Simulation summary

Co4Pt5Zn in P4/mmm / PET-OMat-S (machine-learned potential) / lowest optical phonon at the zone centre (negative if imaginary): 39.98 cm⁻¹
CsAgO$_2$ in Cmcm, no. 63 / HSE06 hybrid DFT / computed band gap: 2.76 eV